crystal, case, method, remark, A_iso(¹⁷O) [MHz], smallest-magnitude principal value of the ¹⁷O hyperfine tensor [MHz], ¹⁷O HFC tensor principal value of intermediate magnitude [MHz], ¹⁷O hyperfine coupling Azz (largest-magnitude principal value) [MHz]
InGaZnO4 quenched into the amorphous state at 3 K ps⁻¹, "O atom (neighbours Ga at 1.85 Å (which has 4 O), Zn at 1.96 Å (3 O), Zn at 1.99 Å (5 O); 2.73 Å from the defect) at an O vacancy (charge +1; the missing O was bonded to 1 In, 1 Ga and 1 Zn; nearest metals In at 1.8 Å, Ga at 2.2 Å, Zn at 2.2 Å, Zn at 2.8 Å and Ga at 3.0 Å)", r²SCAN, not checked against measurements; a learned potential made the glass; it may ionize in a larger cell; this form is never the stable one in HSE06, -80.0, -72.0, -73.0, -96.0